First-principles data

Formula	Case	Functional	Remark	⁶⁷Zn quadrupole coupling constant (C_Q) [MHz]
amorphous InGaZnO4 with a low mass density of 4.75 g cm⁻³	Zn atom (bonded to 3 O; to 4 O without the defect; 2.56 Å from the defect) at an O vacancy holding one H (charge +1; as H on metal; the missing O was bonded to 1 Ga and 3 Zn; nearest metals Ga at 1.7 Å, Zn at 2.0 Å, Zn at 2.3 Å, Zn at 2.6 Å and Ga at 3.8 Å)	HSE06 on r2SCAN geometries	such values missed their lab check; a learned potential made the glass	58.8